Calculated properties

| compound | space group | system | method | remark | result |
|---|---|---|---|---|---|
| pyroxmangite (MnSiO3) | - | - | Meep, on r2SCAN+U with the gap of HSE06 | - | wire grid polarizer contrast ratio at 193 nm 3.1 dB; wire-grid transmission for the passed polarisation at 193 nm 79 % |
| Al3Ti4Ta2NbO20 | Cm, #8 | - | Meep, on r2SCAN with the gap of HSE06 | - | wire grid polarizer contrast ratio at 193 nm 51.1 dB; wire-grid transmission for the passed polarisation at 193 nm 28 % |
| As2O2S | P1, #1 | - | Meep, on r2SCAN+rVV10 with the gap of HSE06 | - | wire grid polarizer contrast ratio at 193 nm 48.7 dB; wire-grid transmission for the passed polarisation at 193 nm 27 % |
| SrCa2Zn4ON4 | R3m, #160 | - | Meep, on r2SCAN with the gap of HSE06 | - | wire grid polarizer contrast ratio at 193 nm 40.9 dB; wire-grid transmission for the passed polarisation at 193 nm 26 % |
| ordered PtSe0.25S0.75 | P-42m, #111 | gap: G0W0, wavelength: 193, period: 100, width: 30, height: 150 | Meep, on r2SCAN with the gap of G₀W₀@r2SCAN | - | wire grid polarizer contrast ratio at 193 nm 34.4 dB; wire-grid transmission for the passed polarisation at 193 nm 25 % |
| Ni4Nb2O9 | P-3c1, #165 | - | Meep, on r2SCAN+U with the gap of HSE06 | - | wire grid polarizer contrast ratio at 193 nm 43.0 dB; wire-grid transmission for the passed polarisation at 193 nm 27 % |
| monoclinic AlNbO4 | - | gap: HSE06, wavelength: 193, period: 100, width: 30, height: 150 | an index that was given by hand | with an index that was given by hand | wire grid polarizer contrast ratio at 193 nm 62.9 dB; wire-grid transmission for the passed polarisation at 193 nm 28 %; optical constant n of the film at a wavelength of 193 nm 2.21; film k at 193 nm 1.18 |
| Mg19Zn8N18 | P31m, #157 | - | Meep, on r2SCAN with the gap of HSE06 | - | wire grid polarizer contrast ratio at 193 nm 29.4 dB; wire-grid transmission for the passed polarisation at 193 nm 28 % |
| HgAsO3 | P-31m | - | Meep, on r2SCAN+rVV10 with the gap of HSE06 | - | wire grid polarizer contrast ratio at 193 nm 14.0 dB; wire-grid transmission for the passed polarisation at 193 nm 42 % |
| BaZnOTe | R3m | - | Meep, on r2SCAN with the gap of HSE06 | - | wire grid polarizer contrast ratio at 193 nm 30.4 dB; wire-grid transmission for the passed polarisation at 193 nm 26 % |
| CaDy3Ni6P6O2 | P4mm, #99 | - | Meep, on r2SCAN | - | wire grid polarizer contrast ratio at 193 nm 27.8 dB; wire-grid transmission for the passed polarisation at 193 nm 28 % |
| FePdSe | P4/nmm, #129 | gap: HSE06, wavelength: 193, period: 100, width: 30, height: 150 | Meep, on r2SCAN | - | wire grid polarizer contrast ratio at 193 nm 20.1 dB; wire-grid transmission for the passed polarisation at 193 nm 28 % |
| nitratine (NaNO3) | R-3c, #167 | - | Meep, on r2SCAN with the gap of HSE06 | - | wire grid polarizer contrast ratio at 193 nm 5.6 dB; wire-grid transmission for the passed polarisation at 193 nm 70 % |
| Cs2In2TeS3 | C2/c, #15 | - | Meep, on r2SCAN+rVV10 with the gap of HSE06 | - | wire grid polarizer contrast ratio at 193 nm 35.0 dB; wire-grid transmission for the passed polarisation at 193 nm 25 % |
| TlGa3Al4I16 | P2, #3 | - | Meep, on r2SCAN with the gap of HSE06 | - | wire grid polarizer contrast ratio at 193 nm 42.7 dB |
| L-SbOF | - | gap: HSE06, wavelength: 193, period: 100, width: 30, height: 150 | Meep, on r2SCAN with the gap of HSE06 | - | wire grid polarizer contrast ratio at 193 nm 39.6 dB; wire-grid transmission for the passed polarisation at 193 nm 29 % |
| Sb3AsO6 | P21, #4 | - | Meep, on r2SCAN+rVV10 with the gap of HSE06 | - | wire grid polarizer contrast ratio at 193 nm 41.5 dB; wire-grid transmission for the passed polarisation at 193 nm 27 % |
| AgTaO3 | R-3c, #167 | gap: HSE06, wavelength: 193, period: 100, width: 30, height: 150 | Meep, on r2SCAN with the gap of HSE06 | - | wire grid polarizer contrast ratio at 193 nm 39.1 dB; wire-grid transmission for the passed polarisation at 193 nm 25 % |
| PtS | P42/m, #84 | - | Meep, on r2SCAN with the gap of HSE06 | - | wire grid polarizer contrast ratio at 193 nm 28.0 dB; wire-grid transmission for the passed polarisation at 193 nm 28 % |
| NaGdTaNbO7 | Imma | - | Meep, on r2SCAN with the gap of HSE06 | - | wire grid polarizer contrast ratio at 193 nm 32.3 dB; wire-grid transmission for the passed polarisation at 193 nm 27 % |
| SrMg2N2 | Pnma, #62 | - | Meep, on r2SCAN with the gap of HSE06 | - | wire grid polarizer contrast ratio at 193 nm 31.1 dB; wire-grid transmission for the passed polarisation at 193 nm 27 % |
| Rb2In2TeS3 | C2/c, #15 | - | Meep, on r2SCAN+rVV10 with the gap of HSE06 | - | wire grid polarizer contrast ratio at 193 nm 35.4 dB; wire-grid transmission for the passed polarisation at 193 nm 26 % |
| Cu3Hf2Nb2O12 | Pn-3, #201 | - | Meep, on r2SCAN+U with the gap of HSE06 | - | wire grid polarizer contrast ratio at 193 nm 31.8 dB; wire-grid transmission for the passed polarisation at 193 nm 27 % |
| CsTi2SbO6 | P-1, #2 | - | Meep, on r2SCAN with the gap of HSE06 | - | wire grid polarizer contrast ratio at 193 nm 37.1 dB; wire-grid transmission for the passed polarisation at 193 nm 29 % |